First-principles data

B at a Σ = 5 (001) twist boundary in bcc Mo, Γ = 1/0.99 atoms/nm² by PBEsol (remark: only its sign in r2SCAN was checked against measurements) -> Rice-Wang change in work of separation per solute atom, solute at its most stable site on either fracture surface (negative if embrittling) 0.36 eV